crystal, space group, system, theory, remark, result
a-InGaZnO4 (cooling rate 3 K/ps), -, "Zn atom (neighbours O at 1.90, 1.92, 1.95 and 2.12 Å; nearest metal Zn at 2.82 Å; 2.53 Å from the defect) at interstitial H (charge +1; as a hydroxyl; nearest metals Zn at 2.4 Å, Zn at 2.5 Å, In at 2.6 Å, Ga at 2.9 Å and In at 3.0 Å)", HSE06 on r2SCAN geometries, such values missed their lab check; a learned potential made the glass; includes a lasting rearrangement of the glass, ⁶⁷Zn quadrupolar coupling constant C_Q 26.8 MHz; η (EFG) 0.51
unpassivated silicon (100) in the p(2×2) tilted-dimer structure, -, "C atom (bonded to H and 2 C; one of 3 alike) of intact adsorbed pyridine, adsorbed at a surface density of 0.85 × 10¹⁴ per cm²", PBEsol ΔSCF on r2SCAN+rVV10 geometries, "less sure, as electrons probably drifted into a level that the hole pulls down", C 1s XPS peak position on a binding-energy scale zeroed at the adsorbate-free surface's vacuum level and calibrated with one measured line 290.43 eV
pristine RuAl(110), -, "surface Al atom (bonded to 6 Ru and 3 Al, and to Sn of the adsorbate; 0.1 Å below the adsorbate-free surface's top heavy atom; one of 2 alike) beside intact adsorbed Sn(NMe2)4, adsorbed at a surface density of 1.00 × 10¹⁴ per cm²", RPBE ΔSCF on r2SCAN+rVV10 geometries, "its lab check passed, but had no case like this; partly dissociated, with a bond stretched by over 18%; at best metastable, as a reacted form is lower", binding energy offset of the aluminum 2p3/2 photoemission peak from the substrate's own peak 0.12 eV
"In-Ga-Zn oxide (amorphous, 4:1:1 metal atomic ratio)", -, "O atom (bonded to 2 In and 2 Zn at 2.04 to 2.28 Å), quenched sample no. 1, free of defects", r2SCAN meta-GGA, such values missed their lab check; a learned potential made the glass, ¹⁷O quadrupolar coupling constant C_Q 1.76 MHz; η (EFG) 0.60
c-CH2CH2CH2CHCH/W(110), -, -, optB88-vdW//rev-vdW-DF2, the same calculation in rev-vdW-DF2 missed its lab check on binding energies, "harmonic-oscillator adsorption free energy at 10 Pa, 200 °C -0.49 eV; harmonic-oscillator adsorption free energy at 10 Pa, 300 °C -0.21 eV; harmonic-oscillator adsorption free energy at 10 Pa, 400 °C 0.07 eV"
unmodified (-111) face of monoclinic-phase ZrO2, -, "etch step *Zr + *OH + HCl(g) → *Zr-Cl + H2O(g) (HCl turning OH into H2O; once the site has reacted with 1 HCl), 1.33 nm² supercell", HSE06-D3(BJ)//r2SCAN+rVV10, not checked against measurements; other bonds change too, "overall reaction energy, separated reactants to separated products -0.39 eV; ΔE (separated reactants → separated products, best site) -0.46 eV; energy to desorb the gaseous product 0.62 eV"
amorphous SiO2 film surface with an areal OH density of 4.1/nm², -, "reaction O-[C2H6ClSi]* + Hf(NMe2)4 → O-Hf(NMe2)3* + [C2H6ClSi]NMe2 (Hf(NMe2)4 = tetrakis(dimethylamido)hafnium) at a full inhibitor layer of dichlorodimethylsilane (bound by SiMe2Cl2 + H* → SiC2H6Cl* + HCl; 2.8 per nm²), surface cell area 1.45 nm²", r2SCAN+rVV10, an unconfirmed saddle; one patch of a glass that a learned potential made; the slab has a lower form, reacting Si-N distance at the transition state 2.85 Å; reacting Hf-O distance at the transition state 2.96 Å; reacting Si-O distance at the transition state 1.75 Å; reacting Hf-N distance at the transition state 2.09 Å
Ag, "Fm-3m, #225", "migration of a substitutional Co impurity atom into a neighboring V_Ag, 2.9 Å hop along (0, 0.5, 0.5) in fractional coordinates", r2SCAN meta-GGA, not checked against measurements, energy barrier E_b 0.60 eV
gaseous ClCO, -, name: chloroformyl radical, r2SCAN-D4//ωB97X-D3(BJ), -, adiabatic ionisation energy 8.46 eV
CF2 on the 0.25 ML hcp-O (2×2) precovered Ru(0001) surface, -, "adsorbed without dissociation, 0.99/nm²", r2SCAN+rVV10, "a lower site may have been missed; at best metastable, as a reacted form is lower in r2SCAN+rVV10", "slab deformation energy 0.16 eV; deformation energy of the adsorbate 0.23 eV; interaction energy (E_int) of the distorted fragments, adsorbate and surface -3.22 eV; adsorption energy contribution from nonlocal vdW correlation -0.27 eV; adsorption ΔZPE 0.07 eV; top harmonic vibrational wavenumber of the adsorbate 1114 cm-1"
"Cu native-oxide surrogate, Cu2O(100) with 5.6 bridging OH per square nanometer", -, "reaction O-H* + HfCl4 → O-HfCl3* + HCl at a full inhibitor layer of aniline (bound by aniline + OH* → C6H6N* + H2O; 4.2 per nm²), surface cell area 1.43 nm²", r2SCAN+rVV10, not checked against measurements, "transition-state energy relative to the separated reactants 1.31 eV; activation barrier from the adsorbed state 1.82 eV; inhibitor-induced shift in transition-state energy (inhibited minus uninhibited surface, each at its best site) 2.24 eV; ΔE_rxn (separated reactants → adsorbed products) 1.16 eV; overall reaction energy, separated reactants to separated products 0.87 eV"
vacuum-separated Hf0.5Zr0.5O2 (011) slab containing 8 cation planes and constructed from the non-centrosymmetric orthorhombic structure (space group Pca2_1), -, "3 HCl adsorbed for every 37 Å² of each face, alternately stacked Hf and Zr planes, polar direction parallel to c", r2SCAN+rVV10, not checked against measurements; it may have no barrier to the lower form; only metastable, "effective CN in cation plane 7, counted from the surface toward which the polarization points 6.4; effective CN in cation plane 8, counted from the surface toward which the polarization points 6.1"